{"compound": "TeBr2", "space_group": "No. 136", "system": "under 2 GPa pressure", "method": "r2SCAN+D3(BJ)", "hole mass (harmonic mean over directions) [m_e]": 0.494}